First-principles data

formula	symmetry	theory	remark	energy relative to the composition-weighted average of HfZrO4 and HfSnO4 in their P-4m2 forms [meV atom⁻¹]
Hf2ZrSnO8	I-42m	LDA	doubtful: it includes the strain energy of another functional's geometry	-10.81